Simulation summary

GdBiO4 [C2/c, #15], Sn replacing Bi, sublattice concentration 1/4 by r²SCAN => substitution energy -0.9 eV
BaAg2Bi2 [Cmme, #67], In replacing Bi (5-fold site), sublattice concentration 1/12 by HSE => substitution energy 0.7 eV